Calculated properties

CuIn4 in Ccce by DFT (LDA) (remark: doubtful) → density of states within about 0.2 eV of the Fermi level 0.355 states/eV per atom
IrCoNiSi6 in P3m1, no. 156 by DFT (LDA) → density of states within about 0.2 eV of the Fermi level 0.236 states/eV per atom
AlFe in Pm-3m, (110) surface, 10.1 Å film by DFT (LDA) → density of states within about 0.2 eV of the Fermi level 1.073 states/eV per atom, spin polarisation near the Fermi level -53.67 %, largest spin moment on one atom 1.693 μB
Nb, (001) facet, 4.9 Å film by WC → density of states within about 0.2 eV of the Fermi level 0.925 states/eV per atom
InSb, (100)-cut slab, about 14 Å thick, with Bi for the outermost Sb by WC → density of states within about 0.2 eV of the Fermi level 0.448 states/eV per atom
rutile WO2, (100) facet, 7.5 Å film by DFT-r2SCAN → density of states within about 0.2 eV of the Fermi level 0.382 states/eV per atom
Fe2Mn in I4/mmm, no. 139, (001) facet, 15.9 Å film by DFT-r2SCAN (remark: doubtful) → density of states within about 0.2 eV of the Fermi level 0.796 states/eV per atom, spin polarisation near the Fermi level -17.62 %, largest spin moment on one atom 2.925 μB
CoAg in P-6m2 by DFT-PBE → density of states within about 0.2 eV of the Fermi level 1.008 states/eV per atom, mean Fermi velocity 3.410 10⁵ m/s, spin polarisation near the Fermi level -70.57 %, largest spin moment on one atom 1.852 μB